Calculated properties

Task: estimate the DFT-PBE result for D022 TaAl3 in I4/mmm.
Answer: density of states within about 0.2 eV of the Fermi level 0.165 states/eV per atom and mean Fermi velocity 3.443 10⁵ m/s

Q: What does DFT (r2SCAN) give for hexagonal rhenium diboride (under 16 GPa)?
A: The density of states within about 0.2 eV of the Fermi level is 0.192 states/eV per atom.

Task: estimate the DFT-PBEsol result for Ti2Li in I4/mmm, No. 139.
Answer: density of states within about 0.2 eV of the Fermi level 0.779 states/eV per atom, mean Fermi velocity 3.039 10⁵ m/s, Drude plasma energy (mean over directions) 3.581 eV, Drude plasma energy (in the basal plane) 3.509 eV, Drude plasma energy (along c) 3.722 eV and resistivity times mean free path, ρλ (mean over directions) 14.49 10⁻¹⁶ Ω m²

Q: What does DFT-PBEsol give for rock-salt titanium nitride in Fm-3m, No. 225?
A: The density of states within about 0.2 eV of the Fermi level is 0.404 states/eV per atom, the mean Fermi velocity is 7.307 10⁵ m/s, the Drude plasma energy (mean over directions) is 7.917 eV and the resistivity times mean free path, ρλ (mean over directions) is 5.962 10⁻¹⁶ Ω m².
Experimentally, it has a plasma energy of 7 eV.